We ran PBE (216 sites) and PyCCE on the negatively charged NV center in diamond at a strain of (+0.5%, +0.5%, 0%) and a ¹³C abundance of 0.55% and found that its average number of nuclear-spin memories per center is 0.194, its T2,Ramsey is 3.59 µs and its Hahn-echo T2 is 1.79 ms.